Calculated properties

LaRuFeP2 in No. 119 by MACE-MPA-0 (machine-learned potential) => C44 28.53 GPa, Hill-averaged Poisson ratio 0.327, polycrystalline longitudinal elastic wave velocity v_l 4.950 km s⁻¹, aggregate shear-wave velocity V_S 2.508 km s⁻¹, Debye temperature from elastic constants 327.2 K
Ba3In2Bi4 in No. 12 by PET-OMAD-S (machine-learned potential) => bulk modulus 24 GPa
BaSrCdAs2 in Cmc21, (100) surface, 6.7 Å film by HSEsol => theoretical E_g (direct) 0.957 eV
Si2SSe3 in No. 8, Sb_Si defect, 8.33% Sb by r²SCAN+D3(BJ) => total spin moment per cell 1 μB, largest single-site spin moment (m_max) 0.205 μB
BaSe3 in Pc, neutral Ba vacancy, 32-atom cell by PBEsol => average outward displacement of the defect's nearest neighbors -0.082 angstrom, maximum change in position of a host atom 0.290 angstrom
Zr4WZn3(110) surface in No. 123, 7.1 Å film by r²SCAN+SOC => mean density of states in a window of roughly ±0.2 eV centred on E_F 1.079 states/eV per atom
LaAgZn2(100) surface in No. 62, 10.5 Å film by BLYP => mean density of states in a window of roughly ±0.2 eV centred on E_F 0.748 states/eV per atom
Sn4TeS7 in No. 156, two-dimensional crystal, 2 layers by r2SCAN (remark: doubtful) => electron affinity χ 5.6 eV
Na2In2AsP in No. 2 by r2SCAN => formation energy from the elements -0.5 eV/atom
Zn2SeTe in I-42d, (110) surface, 14.5 Å film by r²SCAN+rVV10 => valence band maximum below the vacuum level 5.7 eV
Fe2CoPd3(101) surface in No. 123, 10.3 Å film by EAM (force field) => surface energy 1.9 J m-2
YFeF6(110) surface in No. 225, 8.7 Å film by r2SCAN => mean nearest-neighbour distance 1.953 angstrom, film thickness measured between the outermost atomic centers 8.379 angstrom, min. internuclear distance 1.784 angstrom
Mn2Fe5Co in No. 156, Zn_Mn defect (next to 6 Fe and 6 Mn), 25% Zn by HSE06 => mean density of states in a window of roughly ±0.4 eV centred on E_F 0.438 states/eV per atom, electron spin polarization in an energy window around E_F -45.71 %, total spin moment per cell 46.1 μB, largest single-site spin moment (m_max) 4.031 μB
hafnium digermanide(0001) surface in No. 180, 11.6 Å film by LDA (remark: doubtful: it includes the strain energy of another functional's geometry) => surface energy 1.9 J m-2
sodium gallate, slab model of the (010) surface, about 7 Å thick, with K for the outermost Na by HISS => valence band maximum below the vacuum level 6.6 eV
dizirconium silicide in No. 140, Ti_Zr defect, 1 in 16 by HSE06 => mean density of states in a window of roughly ±0.4 eV centred on E_F 0.391 states/eV per atom
InGa2AlSb4 in No. 115, Al_Sb^0 defect (next to 2 Ga and 2 In), 32-atom cell, from the pure elements by r²SCAN+rVV10 => E_f 1.7 eV
Sc5SiS5 in C2/m by r²SCAN+D3(BJ) => mean density of states in a window of roughly ±0.4 eV centred on E_F 0.208 states/eV per atom
Mg2IrInO6 in R3, Ru substituting for Ir, 1 in 4 by r²SCAN+rVV10 (remark: not the ground state; doubtful: the cells may differ in a second way, such as a distortion that only some of them made, so their differences needn't come from the stated change) => substitutional energy -1.4 eV
Hf6N2O in No. 162, P_N defect, 1 in 6 by rev-vdW-DF2 => mean density of states in a window of roughly ±0.4 eV centred on E_F 0.630 states/eV per atom
Mg3Ir2CuIn3 in No. 189, Ca_Mg defect, 1 in 9 by PBEsol => mean density of states in a window of roughly ±0.4 eV centred on E_F 0.416 states/eV per atom
MoSeTe, As_Te defect in a sheet, 1 in 12 by r²SCAN+D3(BJ) (remark: doubtful) => work function φ 5.2 eV
Mg2PdAu6 in No. 12 by PBEsol (remark: without LO-TO splitting) => highest phonon wavenumber at q = 0 (without LO–TO splitting) 275 1/cm
niobium diarsenide in No. 12, Cr_Nb defect, 16.7% Cr by TM (remark: doubtful) => total spin moment per cell 1 μB
Sc3SiSe2 in C2/c by r2SCAN => mean density of states in a window of roughly ±0.4 eV centred on E_F 0.319 states/eV per atom
In6N2P3Sb in No. 6, In_P^0 defect (site 1 of 3), 24-atom cell, from the pure elements by TM (remark: doubtful: it includes the strain energy of another functional's geometry) => E_f 2.4 eV
MgLaPt4Al2 in No. 166, Si_Al defect, 1 in 8 by PBEsol => mean density of states in a window of roughly ±0.4 eV centred on E_F 0.374 states/eV per atom
famatinite-type Cu3SbSe4, Ca_Sb defect, 1 in 4 by PBEsol => substitutional energy -2.2 eV
keatite (silica), Cr_Si defect (site 1 of 2), 1 in 12 by HSE06 => theoretical widest band gap in the vicinity of the Fermi level 4.165 eV, theoretical E_gap (HOMO-LUMO) 4.165 eV, total spin moment per cell 2 μB, largest single-site spin moment (m_max) 1.603 μB; vs observed: undoped SiO2 (quartz, P3121): band gap 9.0 eV (approximate)
InGa7PSb7 in Cm, neutral Sb vacancy (site 1 of 7), 32-atom cell, from the pure elements by rev-vdW-DF2 (remark: doubtful: it includes the strain energy of another functional's geometry) => E_f 1.8 eV
RuIrCu2Al8 in No. 21, v_Cu^0 defect (next to 8 Al and 2 Ru), 36-atom cell by r2SCAN => average outward displacement of the defect's nearest neighbors -0.053 angstrom, maximum change in position of a host atom 0.078 angstrom
HfPt3Se6Te2 in No. 156, v_Pt^0 defect (site 3 of 3), 36-atom cell, from the pure elements by rev-vdW-DF2 (remark: doubtful: it includes the strain energy of another functional's geometry) => E_f 2.4 eV